Within DFT (PBEsol), As substituting for Se in HgZnSe2 (P-4m2) (1 in 16) is found to have a substitutional energy of 1.44 eV.
The point defect Si<sub>Ge</sub> in Sc<sub>2</sub>CoAl<sub>4</sub>Ge<sub>2</sub> (I4/mmm) (1 in 8) was studied in hybrid DFT (HSE06), where its substitutional energy equals 0.15 eV.
The point defect Se<sub>Te</sub> in LaYBiTe (R3m) (1 in 7) was studied in DFT-LDA, where its substitutional energy equals -0.61 eV.
The point defect Pb<sub>Bi</sub> in Zr<sub>6</sub>RhBi<sub>2</sub> (P-62m) (1 in 6) was studied in DFT (r2SCAN), where its substitutional energy equals 0.40 eV.
Within hybrid DFT (HSE06), Fe substituting for Ga in alpha-AgGaO2 (R-3m) (1 in 13) is found to have a substitutional energy of 0.67 eV.
Sn substituting for Ni in MgNi2O4 (Cmcm) (1 in 12) was studied in BLYP (remark: doubtful: it includes the strain energy of another functional's geometry), where its substitutional energy equals -1.34 eV.
A substitutional Na atom in α-cobalt metal (P63/mmc) (1 out of 36) was studied in DFT (r2SCAN), where its substitutional energy equals 3.36 eV.
Within BLYP, Al substituting for C in K2MgC2O6 (R-3m) (1 in 8) (remark: doubtful: it includes the strain energy of another functional's geometry) is found to have a substitutional energy of -0.66 eV.
Within DFT (PBEsol), the point defect Al<sub>In</sub> in Ti<sub>2</sub>InN (R-3m) (1 in 7) is found to have a substitutional energy of -0.14 eV.
The point defect Cd<sub>In</sub> in Mg<sub>7</sub>In<sub>2</sub>Ga<sub>2</sub> (C2/m) (1 in 6) was studied in DFT-LDA (remark: doubtful: it includes the strain energy of another functional's geometry), where its substitutional energy equals 0.03 eV.
Within DFT-LDA, Y substituting for Mo in MoAl5 (C2/c) (1 in 6) (remark: doubtful: it includes the strain energy of another functional's geometry) is found to have a substitutional energy of 1.17 eV.
The point defect Nb<sub>Al</sub> in B8 aluminium arsenide (1 in 36) was studied in DFT (r2SCAN) (remark: doubtful), where its substitutional energy equals -0.13 eV.
Within PET-OMat-S (machine-learned potential), the point defect Cu<sub>Ag</sub> in W<sub>4</sub>Ag (I4/m) (1 in 5) is found to have a substitutional energy of -0.63 eV.
Within MACE-MPA-0 (machine-learned potential), Al substituting for B (site 1 of 2) in ZnB4O7 (Cmcm) (1 in 16) is found to have a substitutional energy of -0.93 eV.
The point defect Te<sub>Sb</sub> in Ge<sub>2</sub>SbS<sub>3</sub> (P-1) (1 in 6) was studied in rVV10, where its substitutional energy equals 0.55 eV.
Within hybrid DFT (HSE06), the point defect Cd<sub>In</sub> in BaAuIn<sub>2</sub>Ge (I4mm) (1 in 10) (remark: doubtful) is found to have a substitutional energy of 0.15 eV.
The point defect Pb<sub>In</sub> in InAsO<sub>4</sub> (indium orthoarsenate) (Cmcm) (1 in 8) was studied in hybrid DFT (HSE06), where its substitutional energy equals 2.75 eV.
Within hybrid DFT (HSE06), the point defect Ta<sub>Sc</sub> (next to 3 C) in Sc<sub>8</sub>C<sub>3</sub>O (R-3m) (1 in 16) is found to have a substitutional energy of 0.15 eV.
Within SCAN+rVV10, the point defect Pb<sub>Ga</sub> (site 1 of 3) in In<sub>3</sub>Ga<sub>3</sub>Al<sub>2</sub>Sb<sub>8</sub> (Cm) (1 in 9) (remark: doubtful: it includes the strain energy of another functional's geometry) is found to have a substitutional energy of 0.67 eV.
Hf substituting for La in LaPdZn (P31m) (1 in 9) was studied in DFT (PBEsol), where its substitutional energy equals 0.81 eV.
The point defect Zn<sub>Al</sub> in Nb<sub>6</sub>PtAl (Pm-3) (1 in 4) was studied in hybrid DFT (HSE06), where its substitutional energy equals 0.75 eV.
Within PET-OMat-S+D3(BJ) (machine-learned potential), the point defect As<sub>Sb</sub> in SrBeSbH (P3m1) (1 in 9) is found to have a substitutional energy of -0.36 eV.
Within DFT-LDA, the point defect Al<sub>Zn</sub> in Mg<sub>2</sub>SnZnO<sub>4</sub> (Pmm2) (1 in 4) (remark: doubtful: it includes the strain energy of another functional's geometry) is found to have a substitutional energy of -2.24 eV.
Ta substituting for Cu in CuBC4N4 (P-43m) (1 in 4) was studied in DFT (r2SCAN), where its substitutional energy equals 1.75 eV.
Within PET-OMat-S (machine-learned potential), the point defect As<sub>S</sub> in Ag<sub>2</sub>CuSbS<sub>4</sub> (I-42m) (1 in 16) is found to have a substitutional energy of 0.93 eV.
Within r²SCAN+SOC, the point defect Si<sub>P</sub> (site 1 of 4) in ordered AlP<sub>0.625</sub>Sb<sub>0.375</sub> (Amm2) (1 in 20) (remark: doubtful: it includes the strain energy of another functional's geometry) is found to have a substitutional energy of 2.07 eV.
Within hybrid DFT (HSE06), Bi substituting for Te (site 2 of 3) in Mg3Cd2ZnTe6 (P-4m2) (1 in 24) (remark: doubtful: it includes the strain energy of another functional's geometry) is found to have a substitutional energy of 2.61 eV.
The point defect Y<sub>U</sub> in UCu<sub>2</sub>Ge<sub>2</sub> (I4/mmm) (1 in 5) was studied in DFT (r2SCAN) (remark: doubtful: it includes the strain energy of another functional's geometry), where its substitutional energy equals -1.19 eV.
Within DFT (r2SCAN), the point defect Mg<sub>Sc</sub> in ScIn<sub>2</sub>N<sub>3</sub> (P-3m1) (1 in 4) is found to have a substitutional energy of 3.57 eV.
The point defect F<sub>O</sub> in Zr<sub>3</sub>C<sub>2</sub>O (C2/m) (1 in 6) was studied in DFT (PBEsol), where its substitutional energy equals 1.34 eV.
Within hybrid DFT (HSE06), the point defect Mn<sub>Hf</sub> in CdI2-type hafnium(IV) sulfide (1 in 9) (remark: doubtful: it includes the strain energy of another functional's geometry) is found to have a substitutional energy of 4.10 eV.
Ni substituting for Pd in Pt5Pd3 (R-3m) (1 in 12) was studied in MACE-MPA-0 (machine-learned potential), where its substitutional energy equals -0.07 eV.